Relaxed structures from a DFT study of interstitial B at the 1/2⟨110⟩ edge dislocation in Ni (Fm-3m)

They can include metastable forms and reference structures, such as a clean host or a free molecule. Learned potentials proposed many of the starting structures, and made any amorphous part.

The defect in the dipole's cell (BNi744, net moment 476.2 μB), relaxed in RPBE with the first 500 atoms held:
745
Lattice="39.1815 0 0 0.065 24.6281 2.177 0 0 8.7077" pbc="T T T"
Ni 5.108 1.244 0.644
Ni 7.734 1.296 0.631
Ni 10.379 1.299 0.629
Ni 13.014 1.258 0.639
Ni 28.683 6.847 0.636
Ni 23.668 6.92 0.636
Ni 26.174 6.865 0.636
Ni 31.193 6.863 0.636
Ni 33.701 6.915 0.635
Ni 21.172 7.009 0.636
Ni 36.202 7.001 0.634
Ni 18.698 7.128 0.649
Ni 38.684 7.111 0.64
Ni 20.858 0.911 0.698
Ni 36.464 0.9 0.699
Ni 18.248 1.038 0.679
Ni 39.068 1.021 0.682
Ni 2.495 1.144 0.663
Ni 15.633 1.165 0.658
Ni 1.95 7.242 0.672
Ni 16.267 7.271 0.694
Ni 4.35 7.377 0.751
Ni 13.881 7.39 0.792
Ni 6.726 7.414 0.866
Ni 9.112 7.386 0.933
Ni 11.504 7.396 0.901
Ni 17.029 3.124 1.344
Ni 3.725 3.226 1.322
Ni 14.4 3.247 1.309
Ni 6.372 3.305 1.284
Ni 9.052 3.316 1.261
Ni 11.738 3.307 1.273
Ni 22.227 2.881 1.39
Ni 35.106 2.874 1.392
Ni 19.637 2.994 1.37
Ni 37.691 2.981 1.375
Ni 1.107 3.103 1.352
Ni 24.971 8.947 1.364
Ni 32.411 8.943 1.363
Ni 22.498 9.021 1.375
Ni 34.887 9.013 1.372
Ni 20.04 9.131 1.393
Ni 37.35 9.117 1.386
Ni 0.614 9.246 1.412
Ni 17.6 9.268 1.424
Ni 3.046 9.382 1.454
Ni 15.171 9.404 1.471
Ni 5.475 9.473 1.51
Ni 12.743 9.474 1.529
Ni 0.458 15.472 1.48
Ni 17.768 15.489 1.479
Ni 2.919 15.581 1.495
Ni 15.308 15.595 1.495
Ni 5.393 15.655 1.505
Ni 7.874 15.692 1.512
Ni 10.355 15.694 1.513
Ni 12.835 15.663 1.506
Ni 7.901 9.487 1.557
Ni 10.321 9.48 1.565
Ni 7.706 5.32 1.839
Ni 10.4 5.315 1.826
Ni 4.979 5.29 1.928
Ni 13.115 5.297 1.888
Ni 18.449 5.08 2.047
Ni 2.304 5.186 2.016
Ni 15.824 5.208 1.991
Ni 26.131 4.813 2.101
Ni 28.675 4.793 2.104
Ni 31.219 4.811 2.102
Ni 23.583 4.872 2.093
Ni 33.765 4.868 2.095
Ni 21.026 4.964 2.076
Ni 36.318 4.956 2.081
Ni 38.884 5.065 2.058
Ni 21.322 11.14 2.126
Ni 36.073 11.129 2.122
Ni 38.519 11.255 2.146
Ni 6.521 23.87 2.143
Ni 9.123 23.899 2.14
Ni 11.729 23.88 2.143
Ni 18.88 11.273 2.152
Ni 1.777 11.389 2.175
Ni 16.441 11.41 2.183
Ni 4.22 11.498 2.208
Ni 13.998 11.509 2.219
Ni 6.668 11.551 2.242
Ni 1.602 17.592 2.234
Ni 16.632 17.608 2.233
Ni 4.101 17.68 2.233
Ni 6.608 17.737 2.232
Ni 11.627 17.743 2.233
Ni 14.134 17.693 2.233
Ni 9.118 17.758 2.233
Ni 19.539 23.582 2.188
Ni 37.903 23.568 2.189
Ni 1.325 23.69 2.171
Ni 16.931 23.709 2.169
Ni 3.924 23.797 2.155
Ni 14.329 23.814 2.152
Ni 9.111 11.559 2.261
Ni 11.552 11.55 2.251
Ni 1.19 1.083 2.85
Ni 16.941 1.103 2.846
Ni 3.801 1.199 2.83
Ni 14.324 1.217 2.825
Ni 6.419 1.277 2.813
Ni 9.055 1.302 2.806
Ni 11.7 1.285 2.81
Ni 29.938 6.85 2.813
Ni 24.92 6.888 2.813
Ni 27.428 6.852 2.813
Ni 32.447 6.885 2.813
Ni 22.418 6.961 2.812
Ni 34.953 6.954 2.812
Ni 19.931 7.065 2.817
Ni 37.446 7.053 2.812
Ni 0.732 7.174 2.829
Ni 17.476 7.196 2.843
Ni 19.554 0.973 2.865
Ni 37.765 0.959 2.868
Ni 3.156 7.313 2.882
Ni 15.07 7.342 2.914
Ni 20.15 13.279 2.883
Ni 37.253 13.266 2.881
Ni 0.512 13.399 2.909
Ni 17.709 13.417 2.911
Ni 2.961 13.516 2.931
Ni 15.26 13.531 2.935
Ni 5.305 19.762 2.947
Ni 7.85 19.805 2.942
Ni 10.393 19.809 2.942
Ni 12.938 19.773 2.947
Ni 5.539 7.412 2.986
Ni 12.693 7.405 3.028
Ni 5.42 13.593 2.951
Ni 7.882 13.627 2.967
Ni 10.342 13.628 2.97
Ni 12.802 13.6 2.956
Ni 0.195 19.583 2.977
Ni 18.051 19.599 2.978
Ni 2.755 19.685 2.958
Ni 15.489 19.701 2.958
Ni 7.917 7.398 3.088
Ni 10.31 7.385 3.107
Ni 7.709 3.316 3.446
Ni 10.396 3.313 3.439
Ni 38.988 3.041 3.541
Ni 18.335 3.058 3.535
Ni 2.413 3.166 3.515
Ni 15.718 3.189 3.505
Ni 5.044 3.275 3.48
Ni 13.074 3.287 3.467
Ni 23.733 8.979 3.546
Ni 33.65 8.973 3.544
Ni 23.518 2.835 3.574
Ni 33.817 2.83 3.576
Ni 20.934 2.935 3.558
Ni 36.397 2.925 3.561
Ni 21.267 9.072 3.56
Ni 36.121 9.061 3.555
Ni 18.818 9.197 3.583
Ni 38.576 9.179 3.574
Ni 1.832 9.315 3.608
Ni 16.385 9.34 3.623
Ni 18.992 15.424 3.644
Ni 38.416 15.409 3.645
Ni 3.975 21.765 3.647
Ni 6.55 21.832 3.638
Ni 11.697 21.841 3.638
Ni 14.274 21.78 3.647
Ni 9.123 21.859 3.636
Ni 4.26 9.437 3.658
Ni 13.957 9.45 3.677
Ni 6.689 9.487 3.714
Ni 9.111 9.482 3.743
Ni 11.531 9.481 3.729
Ni 1.686 15.53 3.666
Ni 16.54 15.546 3.665
Ni 4.155 15.623 3.677
Ni 14.072 15.634 3.678
Ni 6.633 15.678 3.686
Ni 9.115 15.697 3.69
Ni 11.595 15.683 3.687
Ni 1.394 21.666 3.663
Ni 16.857 21.684 3.663
Ni 9.055 5.318 4.001
Ni 11.751 5.312 4.023
Ni 6.346 5.315 4.052
Ni 14.48 5.262 4.12
Ni 19.742 5.019 4.241
Ni 37.598 5.008 4.248
Ni 0.997 5.125 4.218
Ni 17.145 5.144 4.201
Ni 3.63 5.245 4.156
Ni 24.858 4.838 4.275
Ni 27.404 4.798 4.28
Ni 29.947 4.797 4.28
Ni 32.491 4.835 4.277
Ni 22.306 4.915 4.263
Ni 35.04 4.909 4.266
Ni 20.1 11.204 4.315
Ni 37.297 11.19 4.31
Ni 0.557 11.322 4.337
Ni 17.661 11.343 4.344
Ni 2.625 23.747 4.339
Ni 5.222 23.839 4.325
Ni 15.63 23.765 4.337
Ni 7.821 23.89 4.318
Ni 10.426 23.895 4.318
Ni 13.029 23.852 4.323
Ni 2.998 11.449 4.368
Ni 5.444 11.532 4.402
Ni 12.774 11.536 4.413
Ni 15.22 11.467 4.377
Ni 7.89 11.559 4.431
Ni 10.331 11.557 4.436
Ni 0.359 17.538 4.409
Ni 2.849 17.64 4.411
Ni 17.874 17.554 4.407
Ni 5.354 17.713 4.409
Ni 12.881 17.723 4.41
Ni 15.385 17.654 4.41
Ni 7.863 17.752 4.409
Ni 10.373 17.755 4.41
Ni 18.234 23.647 4.355
Ni 39.206 23.63 4.357
Ni 18.248 1.038 5.032
Ni 39.068 1.021 5.036
Ni 2.495 1.144 5.017
Ni 5.109 1.244 4.998
Ni 15.633 1.165 5.012
Ni 7.734 1.296 4.985
Ni 10.379 1.299 4.983
Ni 13.014 1.258 4.993
Ni 28.683 6.847 4.99
Ni 23.668 6.92 4.989
Ni 26.174 6.865 4.99
Ni 31.193 6.863 4.99
Ni 33.701 6.915 4.989
Ni 21.172 7.009 4.99
Ni 36.202 7.001 4.988
Ni 18.698 7.128 5.003
Ni 38.684 7.111 4.994
Ni 1.95 7.242 5.026
Ni 16.267 7.271 5.048
Ni 20.858 0.911 5.052
Ni 36.464 0.9 5.053
Ni 4.35 7.376 5.105
Ni 13.881 7.39 5.146
Ni 18.93 13.349 5.075
Ni 38.473 13.333 5.073
Ni 1.735 13.461 5.097
Ni 16.486 13.479 5.1
Ni 4.189 13.56 5.118
Ni 6.651 13.615 5.137
Ni 9.112 13.63 5.148
Ni 11.572 13.618 5.142
Ni 14.032 13.571 5.123
Ni 1.477 19.636 5.143
Ni 4.031 19.727 5.128
Ni 14.212 19.741 5.128
Ni 16.768 19.653 5.144
Ni 6.578 19.788 5.12
Ni 9.122 19.812 5.119
Ni 11.665 19.796 5.121
Ni 6.726 7.414 5.22
Ni 9.112 7.386 5.287
Ni 11.504 7.395 5.255
Ni 6.372 3.305 5.638
Ni 9.051 3.316 5.615
Ni 11.738 3.307 5.626
Ni 22.227 2.881 5.744
Ni 35.106 2.874 5.746
Ni 19.637 2.994 5.724
Ni 37.691 2.981 5.728
Ni 1.107 3.103 5.706
Ni 17.029 3.124 5.698
Ni 3.725 3.226 5.675
Ni 14.4 3.247 5.663
Ni 24.971 8.947 5.717
Ni 32.411 8.943 5.716
Ni 22.498 9.021 5.729
Ni 34.887 9.013 5.726
Ni 20.04 9.131 5.746
Ni 37.35 9.117 5.739
Ni 0.614 9.246 5.765
Ni 17.6 9.268 5.778
Ni 3.046 9.382 5.808
Ni 15.171 9.404 5.825
Ni 0.458 15.472 5.834
Ni 17.768 15.489 5.833
Ni 2.919 15.581 5.849
Ni 15.308 15.595 5.849
Ni 0.1 21.609 5.85
Ni 18.153 21.625 5.85
Ni 2.686 21.719 5.832
Ni 15.564 21.736 5.831
Ni 5.263 21.803 5.819
Ni 12.985 21.815 5.818
Ni 7.837 21.851 5.813
Ni 10.41 21.855 5.814
Ni 5.475 9.473 5.864
Ni 7.901 9.487 5.911
Ni 10.321 9.48 5.919
Ni 12.743 9.474 5.883
Ni 5.393 15.655 5.858
Ni 7.874 15.692 5.866
Ni 10.355 15.694 5.867
Ni 12.835 15.663 5.86
Ni 7.706 5.32 6.193
Ni 10.4 5.315 6.18
Ni 13.115 5.297 6.241
Ni 15.824 5.208 6.345
Ni 4.98 5.29 6.282
Ni 23.583 4.872 6.447
Ni 33.765 4.868 6.449
Ni 21.026 4.964 6.43
Ni 36.318 4.956 6.435
Ni 18.449 5.08 6.401
Ni 38.884 5.065 6.412
Ni 2.304 5.186 6.37
Ni 26.131 4.813 6.455
Ni 28.675 4.793 6.458
Ni 31.219 4.811 6.456
Ni 21.322 11.14 6.479
Ni 36.073 11.129 6.476
Ni 18.88 11.273 6.506
Ni 38.519 11.255 6.5
Ni 1.777 11.389 6.529
Ni 16.441 11.41 6.537
Ni 19.539 23.582 6.542
Ni 37.903 23.568 6.542
Ni 1.325 23.69 6.525
Ni 16.931 23.709 6.523
Ni 3.924 23.797 6.508
Ni 14.329 23.814 6.506
Ni 6.521 23.87 6.497
Ni 9.123 23.899 6.494
Ni 11.729 23.88 6.496
Ni 4.22 11.498 6.562
Ni 13.998 11.509 6.572
Ni 6.668 11.551 6.596
Ni 9.111 11.559 6.614
Ni 11.552 11.55 6.605
Ni 1.602 17.592 6.588
Ni 16.632 17.608 6.587
Ni 4.101 17.68 6.587
Ni 6.608 17.737 6.586
Ni 11.627 17.743 6.587
Ni 14.134 17.693 6.587
Ni 9.118 17.758 6.587
Ni 19.554 0.973 7.219
Ni 37.765 0.959 7.222
Ni 1.19 1.083 7.204
Ni 16.941 1.103 7.2
Ni 3.801 1.199 7.184
Ni 14.324 1.217 7.179
Ni 6.419 1.277 7.167
Ni 9.056 1.302 7.16
Ni 11.699 1.285 7.164
Ni 29.938 6.85 7.167
Ni 24.92 6.888 7.167
Ni 27.428 6.852 7.167
Ni 32.447 6.885 7.167
Ni 22.418 6.961 7.166
Ni 34.953 6.954 7.166
Ni 19.931 7.065 7.171
Ni 37.446 7.053 7.167
Ni 0.732 7.174 7.183
Ni 17.476 7.196 7.197
Ni 3.156 7.313 7.236
Ni 20.15 13.279 7.237
Ni 37.253 13.266 7.235
Ni 15.07 7.342 7.268
Ni 5.539 7.412 7.34
Ni 0.512 13.399 7.263
Ni 17.709 13.417 7.265
Ni 2.961 13.516 7.285
Ni 15.26 13.531 7.289
Ni 5.42 13.593 7.305
Ni 7.882 13.627 7.321
Ni 10.342 13.628 7.324
Ni 12.802 13.6 7.31
Ni 0.195 19.583 7.331
Ni 18.051 19.599 7.332
Ni 2.755 19.685 7.312
Ni 15.489 19.701 7.312
Ni 5.305 19.762 7.3
Ni 7.85 19.805 7.296
Ni 10.393 19.809 7.296
Ni 12.938 19.773 7.301
Ni 7.917 7.398 7.442
Ni 12.694 7.405 7.382
Ni 10.31 7.385 7.461
Ni 5.044 3.275 7.834
Ni 7.709 3.316 7.8
Ni 10.396 3.314 7.793
Ni 13.074 3.287 7.821
Ni 23.518 2.835 7.928
Ni 33.817 2.83 7.93
Ni 20.934 2.935 7.912
Ni 36.397 2.925 7.915
Ni 38.988 3.041 7.895
Ni 18.335 3.058 7.889
Ni 2.413 3.167 7.869
Ni 15.718 3.19 7.859
Ni 23.733 8.979 7.9
Ni 33.65 8.973 7.898
Ni 21.267 9.072 7.914
Ni 36.121 9.061 7.909
Ni 18.818 9.197 7.937
Ni 38.576 9.179 7.928
Ni 1.832 9.315 7.962
Ni 16.385 9.34 7.977
Ni 4.26 9.437 8.012
Ni 13.957 9.45 8.031
Ni 18.992 15.424 7.998
Ni 38.416 15.409 7.999
Ni 1.686 15.53 8.02
Ni 16.54 15.546 8.019
Ni 4.155 15.623 8.031
Ni 14.072 15.634 8.032
Ni 6.633 15.678 8.04
Ni 9.115 15.697 8.045
Ni 11.595 15.683 8.042
Ni 1.394 21.666 8.017
Ni 16.857 21.684 8.016
Ni 3.975 21.765 8.001
Ni 6.55 21.832 7.992
Ni 11.697 21.841 7.992
Ni 14.274 21.78 8.001
Ni 9.123 21.859 7.99
Ni 6.689 9.487 8.068
Ni 9.111 9.482 8.098
Ni 11.531 9.481 8.083
Ni 6.346 5.315 8.406
Ni 9.054 5.318 8.355
Ni 11.751 5.312 8.377
Ni 3.63 5.245 8.51
Ni 14.48 5.262 8.474
Ni 24.858 4.838 8.629
Ni 27.404 4.798 8.634
Ni 29.947 4.797 8.635
Ni 32.491 4.835 8.631
Ni 22.306 4.915 8.617
Ni 35.04 4.909 8.62
Ni 19.742 5.019 8.595
Ni 37.598 5.008 8.602
Ni 0.997 5.125 8.572
Ni 17.145 5.144 8.556
Ni 20.1 11.204 8.669
Ni 37.297 11.19 8.664
Ni 0.557 11.322 8.691
Ni 17.661 11.343 8.698
Ni 2.998 11.449 8.722
Ni 15.22 11.467 8.731
Ni 18.234 23.647 8.709
Ni 39.206 23.63 8.711
Ni 2.625 23.747 8.694
Ni 5.222 23.839 8.679
Ni 15.63 23.765 8.691
Ni 7.821 23.89 8.672
Ni 10.426 23.895 8.672
Ni 13.029 23.852 8.677
Ni 5.444 11.532 8.757
Ni 12.774 11.536 8.767
Ni 7.89 11.559 8.785
Ni 10.331 11.557 8.79
Ni 0.359 17.538 8.763
Ni 2.85 17.64 8.765
Ni 17.874 17.554 8.761
Ni 5.354 17.713 8.763
Ni 12.881 17.723 8.764
Ni 15.385 17.654 8.764
Ni 7.863 17.752 8.763
Ni 10.373 17.755 8.764
Ni 18.93 13.349 9.429
Ni 38.473 13.333 9.427
Ni 1.735 13.461 9.452
Ni 16.486 13.479 9.454
Ni 4.189 13.56 9.472
Ni 6.651 13.615 9.491
Ni 9.112 13.63 9.502
Ni 11.572 13.618 9.496
Ni 14.032 13.571 9.477
Ni 1.477 19.636 9.497
Ni 4.031 19.727 9.482
Ni 14.212 19.741 9.482
Ni 16.768 19.653 9.498
Ni 6.578 19.788 9.475
Ni 9.121 19.812 9.473
Ni 11.665 19.796 9.475
Ni 0.1 21.609 10.204
Ni 18.153 21.625 10.204
Ni 2.686 21.719 10.186
Ni 15.564 21.736 10.185
Ni 5.263 21.803 10.173
Ni 12.985 21.815 10.173
Ni 7.837 21.851 10.168
Ni 10.41 21.855 10.168
Ni 26.076 0.709 0.698
Ni 28.664 0.671 0.703
Ni 31.252 0.708 0.698
Ni 23.456 0.814 0.707
Ni 33.868 0.808 0.707
Ni 27.481 15.04 1.341
Ni 29.92 15.037 1.344
Ni 27.386 2.741 1.399
Ni 29.951 2.741 1.399
Ni 24.815 2.792 1.396
Ni 32.521 2.789 1.397
Ni 27.448 8.902 1.362
Ni 29.931 8.9 1.362
Ni 25.067 15.123 1.377
Ni 32.336 15.12 1.38
Ni 22.643 15.227 1.421
Ni 34.761 15.221 1.423
Ni 37.193 15.346 1.457
Ni 20.213 15.358 1.456
Ni 28.698 17.004 2.047
Ni 28.695 10.947 2.089
Ni 23.772 11.041 2.108
Ni 26.23 10.973 2.095
Ni 31.16 10.97 2.095
Ni 33.62 11.035 2.106
Ni 31.073 17.148 2.071
Ni 23.959 17.232 2.137
Ni 26.326 17.154 2.063
Ni 33.444 17.23 2.144
Ni 21.557 17.365 2.198
Ni 35.852 17.356 2.202
Ni 19.111 17.492 2.225
Ni 38.302 17.477 2.227
Ni 27.428 23.239 2.18
Ni 30.025 23.239 2.179
Ni 24.74 23.381 2.21
Ni 32.708 23.377 2.208
Ni 22.136 23.473 2.2
Ni 35.309 23.465 2.2
Ni 27.475 13.004 2.815
Ni 29.923 13.002 2.816
Ni 25.031 13.063 2.832
Ni 32.368 13.058 2.833
Ni 27.365 0.692 2.879
Ni 29.963 0.692 2.879
Ni 24.77 0.753 2.877
Ni 32.557 0.751 2.877
Ni 22.159 0.859 2.88
Ni 35.164 0.851 2.88
Ni 34.812 13.148 2.858
Ni 22.588 13.155 2.858
Ni 28.728 19.19 3.041
Ni 23.201 19.368 3.041
Ni 34.239 19.362 3.031
Ni 20.604 19.483 2.999
Ni 36.828 19.47 2.994
Ni 31.553 19.281 3.147
Ni 25.897 19.285 3.163
Ni 26.208 8.918 3.541
Ni 28.69 8.897 3.539
Ni 31.172 8.915 3.54
Ni 28.701 15.03 3.546
Ni 26.285 15.09 3.537
Ni 31.118 15.085 3.54
Ni 28.669 2.736 3.578
Ni 26.099 2.764 3.575
Ni 31.238 2.762 3.576
Ni 23.857 15.165 3.577
Ni 33.546 15.161 3.58
Ni 21.431 15.291 3.617
Ni 35.975 15.282 3.619
Ni 27.396 21.219 3.704
Ni 30.056 21.218 3.702
Ni 24.646 21.337 3.719
Ni 32.797 21.334 3.714
Ni 22.032 21.45 3.702
Ni 35.407 21.441 3.699
Ni 19.441 21.568 3.684
Ni 37.995 21.554 3.683
Ni 27.516 17.164 4.19
Ni 29.885 17.154 4.196
Ni 25.002 11.005 4.278
Ni 27.463 10.956 4.27
Ni 29.927 10.955 4.27
Ni 32.39 11 4.277
Ni 22.546 11.088 4.294
Ni 34.847 11.079 4.291
Ni 25.148 17.177 4.268
Ni 32.253 17.173 4.276
Ni 22.766 17.297 4.349
Ni 34.64 17.292 4.354
Ni 20.34 17.428 4.391
Ni 37.072 17.416 4.394
Ni 26.095 23.296 4.357
Ni 28.726 23.26 4.373
Ni 31.357 23.295 4.357
Ni 23.448 23.413 4.381
Ni 34 23.408 4.379
Ni 20.837 23.527 4.373
Ni 36.607 23.515 4.373
Ni 26.255 13.037 5
Ni 28.699 13.001 4.999
Ni 31.143 13.033 5.001
Ni 23.809 13.104 5.022
Ni 33.59 13.098 5.022
Ni 21.369 13.217 5.049
Ni 36.031 13.207 5.048
Ni 26.063 0.724 5.059
Ni 28.664 0.68 5.057
Ni 31.264 0.722 5.059
Ni 23.465 0.804 5.055
Ni 33.861 0.799 5.055
Ni 24.526 19.314 5.241
Ni 32.919 19.308 5.226
Ni 21.898 19.423 5.19
Ni 35.538 19.413 5.183
Ni 19.322 19.54 5.162
Ni 38.107 19.525 5.16
Ni 27.371 19.263 5.372
Ni 30.077 19.258 5.364
Ni 27.448 8.904 5.717
Ni 29.931 8.902 5.717
Ni 25.071 15.123 5.734
Ni 27.495 15.089 5.707
Ni 29.908 15.084 5.709
Ni 32.333 15.118 5.737
Ni 27.385 2.743 5.755
Ni 29.952 2.742 5.755
Ni 24.811 2.797 5.751
Ni 32.525 2.794 5.752
Ni 22.646 15.228 5.776
Ni 34.758 15.222 5.778
Ni 37.192 15.346 5.811
Ni 20.215 15.358 5.81
Ni 26.002 21.275 5.862
Ni 28.726 21.262 5.925
Ni 31.445 21.272 5.858
Ni 23.345 21.388 5.884
Ni 34.097 21.383 5.88
Ni 20.739 21.506 5.868
Ni 36.699 21.495 5.867
Ni 28.702 17.21 6.348
Ni 26.232 10.979 6.45
Ni 28.695 10.954 6.448
Ni 31.159 10.975 6.45
Ni 26.341 17.164 6.394
Ni 31.063 17.156 6.403
Ni 23.772 11.042 6.462
Ni 33.62 11.036 6.46
Ni 23.968 17.238 6.49
Ni 33.438 17.235 6.497
Ni 27.392 23.286 6.546
Ni 30.061 23.285 6.545
Ni 32.679 23.349 6.546
Ni 24.771 23.352 6.547
Ni 21.56 17.364 6.551
Ni 35.85 17.355 6.554
Ni 19.112 17.491 6.578
Ni 38.302 17.476 6.58
Ni 22.145 23.466 6.552
Ni 35.301 23.458 6.551
Ni 27.371 0.683 7.233
Ni 29.957 0.682 7.233
Ni 24.76 0.766 7.237
Ni 32.566 0.763 7.237
Ni 22.158 0.86 7.231
Ni 35.165 0.852 7.232
Ni 27.476 13.025 7.17
Ni 29.922 13.023 7.171
Ni 25.03 13.065 7.186
Ni 32.369 13.06 7.187
Ni 22.588 13.158 7.213
Ni 34.812 13.151 7.212
Ni 20.602 19.482 7.349
Ni 36.83 19.469 7.345
Ni 25.82 19.284 7.409
Ni 31.632 19.277 7.392
Ni 23.189 19.369 7.383
Ni 34.252 19.362 7.373
Ni 28.722 19.303 7.642
Ni 28.669 2.733 7.932
Ni 26.102 2.762 7.929
Ni 31.235 2.76 7.93
Ni 26.207 8.918 7.894
Ni 28.69 8.898 7.893
Ni 31.173 8.915 7.893
Ni 26.279 15.101 7.892
Ni 28.701 15.092 7.874
Ni 31.125 15.095 7.895
Ni 23.858 15.176 7.932
Ni 33.546 15.171 7.935
Ni 21.431 15.293 7.971
Ni 35.975 15.283 7.973
Ni 27.275 21.276 8.048
Ni 30.175 21.274 8.043
Ni 19.441 21.568 8.036
Ni 37.995 21.554 8.035
Ni 24.654 21.34 8.068
Ni 32.791 21.336 8.064
Ni 22.034 21.45 8.053
Ni 35.405 21.441 8.05
Ni 24.999 11.001 8.63
Ni 27.462 10.957 8.621
Ni 29.928 10.955 8.622
Ni 32.392 10.997 8.63
Ni 22.545 11.088 8.647
Ni 34.848 11.08 8.645
Ni 25.157 17.205 8.627
Ni 27.52 17.183 8.554
Ni 29.886 17.172 8.559
Ni 32.248 17.202 8.636
Ni 22.767 17.304 8.703
Ni 34.642 17.298 8.708
Ni 20.339 17.429 8.745
Ni 37.073 17.417 8.747
Ni 28.727 23.232 8.708
Ni 26.066 23.325 8.738
Ni 31.384 23.323 8.736
Ni 23.448 23.415 8.729
Ni 34 23.409 8.728
Ni 20.837 23.527 8.725
Ni 36.606 23.515 8.724
Ni 26.248 13.025 9.348
Ni 28.698 13.001 9.338
Ni 31.15 13.022 9.35
Ni 23.807 13.105 9.375
Ni 33.592 13.1 9.375
Ni 21.368 13.217 9.402
Ni 36.032 13.207 9.401
Ni 21.872 19.426 9.543
Ni 35.564 19.416 9.536
Ni 19.316 19.54 9.516
Ni 38.113 19.525 9.513
B 28.724 18.624 9.603
Ni 24.434 19.32 9.595
Ni 26.929 19.309 9.617
Ni 30.523 19.302 9.597
Ni 33.013 19.315 9.581
Ni 28.728 21.099 10.144
Ni 23.323 21.402 10.242
Ni 34.118 21.396 10.238
Ni 20.732 21.509 10.223
Ni 36.706 21.498 10.221
Ni 25.93 21.341 10.287
Ni 31.515 21.336 10.282
